Within r2SCAN+rVV10, monoclinic Cu<sub>2</sub>Se<sub>2</sub>SiTe in Cc is found to have a modulus of rigidity (G) of 31 GPa and an E of 81 GPa.
Within r2SCAN+rVV10, orthorhombic OsSSb in Pbca is found to have a volume of 18.2 Å³/atom.
Within r2SCAN+U, the rhombohedral Al<sub>2</sub>NiO<sub>6</sub>Ti (10-14) surface in R3 is found to have a surface energy per unit area of 1.48 J m-2.
Within r2SCAN, TiTa4N5 in R-3m is found to have a heat of formation of -1.42 eV atom⁻¹.
Within r2SCAN, Cu5Sb4Te5 in R3m is found to have a heat of formation of -0.07 eV atom⁻¹.
tetragonal CuGa<sub>5</sub>S<sub>8</sub> in P-4 was studied in r2SCAN, where its net magnetization equals 0.00 μ_B/atom.
SrHf20S12 in P2/m was studied in PBEsol, where its heat of formation equals -1.18 eV atom⁻¹.
The (20-21) surface of Hf2S in P63/mmc was studied in r2SCAN+rVV10, where its work function Φ equals 4.15 eV.